Computed values

When a Zn atom (bonded to 5 O at 1.89 to 2.33 Å) in amorphous InGaZnO4 generated with a cooling rate of 3 K/ps (undefected host, quenched structure no. 5) is calculated with HSE06 on r2SCAN geometries (remark: such values missed their lab check; a learned potential made the glass), the ⁶⁷Zn quadrupole coupling C_Q (eQV_zz/h) is -32.6 MHz.
We ran HSE06 on r2SCAN geometries on a Zn atom (bonded to 4 O at 1.99 to 2.08 Å) in amorphous In-Ga-Zn oxide (In:Ga:Zn = 3:1:1) (defect-free, quenched sample 4) (remark: such values missed their lab check; a learned potential made the glass) and found that its ⁶⁷Zn quadrupole coupling C_Q (eQV_zz/h) is 11.1 MHz.
When a Zn atom (bonded to 4 O at 1.93 to 2.13 Å) in amorphous In-Ga-Zn-O (In:Ga:Zn = 5:1:6) (undefected host, quenched structure no. 4) is calculated with LAK on r2SCAN geometries (remark: such values missed their lab check; a learned potential made the glass), the ⁶⁷Zn quadrupole coupling C_Q (eQV_zz/h) is 27.3 MHz.
When a Zn atom (bonded to 4 O; to 5 O without the defect; 2.76 Å from the defect) at interstitial H (charge +1; as a hydroxyl; nearest metals In at 2.6 Å, In at 2.6 Å, Zn at 2.7 Å, Zn at 2.8 Å and Zn at 3.0 Å) in amorphous indium-zinc oxide (2:1 In:Zn) is calculated with HSE06 on r2SCAN geometries (remark: such values missed their lab check; a learned potential made the glass; includes a lasting rearrangement of the glass), the ⁶⁷Zn quadrupole coupling C_Q (eQV_zz/h) is -9.6 MHz.
We ran DFT (r2SCAN) on a Zn atom (neighbours O at 1.88, 1.92, 1.97 and 2.00 Å; nearest metal Ga at 3.00 Å; 2.52 Å from the defect) at interstitial H (charge +1; as a hydroxyl; nearest metals Ga at 2.5 Å, Ga at 2.5 Å, Zn at 2.5 Å, Zn at 2.5 Å and Ga at 2.6 Å) in amorphous Ga-Zn oxide (Ga:Zn = 5:1) (remark: such values missed their lab check; a learned potential made the glass; includes a lasting rearrangement of the glass) and found that its ⁶⁷Zn quadrupole coupling C_Q (eQV_zz/h) is 18.7 MHz and its asymmetry parameter η of the electric field gradient tensor is 0.17.
We ran LAK on r2SCAN geometries on a Zn atom (bonded to 4 O at 1.95 to 2.02 Å) (the lower in coupling of 2 such) in amorphous In-Zn oxide (In:Zn = 1:3) (defect-free, quenched sample 2) (remark: such values missed their lab check; a learned potential made the glass) and found that its ⁶⁷Zn quadrupole coupling C_Q (eQV_zz/h) is -14.9 MHz.
When a Zn atom (bonded to 4 O; to 5 O without the defect; 2.54 Å from the defect) at interstitial H (charge -1; as a hydroxyl; nearest metals Zn at 2.5 Å, Zn at 2.5 Å, Zn at 2.6 Å, Ga at 2.7 Å and In at 2.8 Å) in amorphous In-Ga-Zn-O (In:Ga:Zn = 1:1:2) is calculated with DFT (r2SCAN) (remark: such values missed their lab check; a learned potential made the glass; metals trap two of the electrons, and in HSE06 such forms are almost never as stable as charge +1; includes a lasting rearrangement of the glass; the sign means little, as η is near 1), the ⁶⁷Zn quadrupole coupling C_Q (eQV_zz/h) is -18.4 MHz and the asymmetry parameter η of the electric field gradient tensor is 0.91.
We ran HSE06 on r2SCAN geometries on a Zn atom (bonded to 4 O at 1.85 to 2.20 Å) in amorphous In-Ga-Zn-O (In:Ga:Zn = 1:3:2) (undefected host, quenched structure no. 7) (remark: such values missed their lab check; a learned potential made the glass) and found that its ⁶⁷Zn quadrupole coupling C_Q (eQV_zz/h) is 30.4 MHz.
We ran LAK on r2SCAN geometries on a Zn atom (bonded to 4 O; 2.08 Å from the defect) at an O vacancy (charge +2; the missing O was bonded to 4 Zn; nearest metals Zn at 2.0 Å, Zn at 2.1 Å, Zn at 2.2 Å, Zn at 2.8 Å and Zn at 3.3 Å) in amorphous In-Ga-Zn oxide (In:Ga:Zn = 1:1:4) (remark: such values missed their lab check; a learned potential made the glass) and found that its ⁶⁷Zn quadrupole coupling C_Q (eQV_zz/h) is 40.1 MHz.
We ran LAK on r2SCAN geometries on a Zn atom (bonded to 5 O; 2.95 Å from the defect) at interstitial H (charge -1; as a hydroxyl; nearest metals In at 2.6 Å, In at 2.8 Å, Zn at 2.8 Å, In at 2.9 Å and Zn at 3.0 Å) in amorphous In-Ga-Zn-O (In:Ga:Zn = 4:2:3) (remark: such values missed their lab check; a learned potential made the glass; it may ionize in a larger cell; metals trap two of the electrons, and in HSE06 such forms are almost never as stable as charge +1; the sign means little, as η is near 1) and found that its ⁶⁷Zn quadrupole coupling C_Q (eQV_zz/h) is -11.8 MHz.
When a Zn atom (bonded to 4 O; 2.69 Å from the defect) at interstitial H (charge -1; as a hydroxyl; nearest metals Zn at 2.2 Å, In at 2.5 Å, In at 2.6 Å, Ga at 2.7 Å and Zn at 2.7 Å) in amorphous In-Ga-Zn-O (In:Ga:Zn = 2:2:1) is calculated with HSE06 on r2SCAN geometries (remark: such values missed their lab check; a learned potential made the glass; metals trap two of the electrons, and in HSE06 such forms are almost never as stable as charge +1; includes a lasting rearrangement of the glass), the ⁶⁷Zn quadrupole coupling C_Q (eQV_zz/h) is 17.3 MHz.
We ran LAK on r2SCAN geometries on a Zn atom (bonded to 4 O; 3.34 Å from the defect) at an O vacancy (charge 0; the missing O was bonded to 2 In, 1 Ga and 1 Zn; nearest metals Zn at 1.8 Å, In at 1.8 Å, Ga at 2.3 Å, In at 2.6 Å and Zn at 3.3 Å) in amorphous In-Ga-Zn-O (In:Ga:Zn = 1:3:6) (remark: such values missed their lab check; a learned potential made the glass; it may ionize in a larger cell) and found that its ⁶⁷Zn quadrupole coupling C_Q (eQV_zz/h) is 21.2 MHz.
We ran LAK on r2SCAN geometries on a Zn atom (bonded to 4 O; 2.78 Å from the defect) at an O vacancy (charge +2; the missing O was bonded to 2 Ga and 2 Zn; nearest metals Ga at 2.1 Å, Zn at 2.4 Å, Zn at 2.8 Å, Ga at 3.0 Å and Zn at 3.4 Å) in amorphous gallium-zinc oxide (1:2 Ga:Zn) (remark: such values missed their lab check; a learned potential made the glass; includes a lasting rearrangement of the glass) and found that its ⁶⁷Zn quadrupole coupling C_Q (eQV_zz/h) is 30.6 MHz.
We ran HSE06 on r2SCAN geometries on a Zn atom (bonded to 4 O; 3.33 Å from the defect) at interstitial H (charge -1; as H on metal; nearest metals Zn at 1.7 Å, Zn at 1.8 Å, Zn at 2.6 Å, Zn at 3.3 Å and Zn at 3.3 Å) in amorphous Ga-Zn oxide (Ga:Zn = 1:5) (remark: such values missed their lab check; a learned potential made the glass; usually not the lowest form at this charge) and found that its ⁶⁷Zn quadrupole coupling C_Q (eQV_zz/h) is -20.4 MHz.